{"formula": "B2 ScRu", "sg": "Pm3̄m", "xc": "DFT-r2SCAN", "strongest Raman line efficiency [×10⁻⁹ per cm per sr]": 0, "total Raman efficiency [×10⁻⁹ per cm per sr]": 0}
{"formula": "CsCl-type IrGa", "xc": "DFT-r2SCAN", "strongest Raman line efficiency [×10⁻⁹ per cm per sr]": 0, "total Raman efficiency [×10⁻⁹ per cm per sr]": 0}